Simulation summary

V5Se2S2 (space group C2/m)
functional: TASK
electronic DOS in a window of about ±0.2 eV centered on the Fermi energy: 0.620 states/eV per atom

Cu2AgPt (space group P2/m)
functional: optB86b-vdW
electronic DOS in a window of about ±0.2 eV centered on the Fermi energy: 0.340 states/eV per atom
mean Fermi velocity ⟨vF⟩: 7.346 10⁵ m/s

VTiO4 (space group I-4m2), -0.75% equibiaxial strain in (001)
functional: LAK
electronic DOS in a window of about ±0.2 eV centered on the Fermi energy: 0.555 states/eV per atom
spin polarization ratio near the Fermi energy: 100 %
maximum local spin moment: 1.057 Bohr magnetons

GaNiTa (space group Cmcm), -1% equibiaxial strain in (010)
functional: r²SCAN
electronic DOS in a window of about ±0.2 eV centered on the Fermi energy: 0.402 states/eV per atom
elastic strain energy: 1.784 meV per atom
avg. in-plane stress (+ = tension): -1.999 GPa

RhCo6Pt (space group P4/mmm), -3% biaxial strain in the (100) plane
functional: r²SCAN
electronic DOS in a window of about ±0.2 eV centered on the Fermi energy: 0.785 states/eV per atom
spin polarization ratio near the Fermi energy: -62.28 %
maximum local spin moment: 2.043 Bohr magnetons

Au2Ca2AsSb (space group P3m1), +1% equibiaxial strain in (0001)
functional: MN15-L
electronic DOS in a window of about ±0.2 eV centered on the Fermi energy: 0.088 states/eV per atom

Co4MoHf5 (space group P4/mmm), [100]–[001] shear strain: +1.5%
functional: r2SCAN+rVV10
electronic DOS in a window of about ±0.2 eV centered on the Fermi energy: 0.572 states/eV per atom
spin polarization ratio near the Fermi energy: 31.41 %
maximum local spin moment: 1.412 Bohr magnetons

IrMn3 (space group P6_3/mmc), under an applied pressure of 2 GPa
functional: MS2
electronic DOS in a window of about ±0.2 eV centered on the Fermi energy: 1.058 states/eV per atom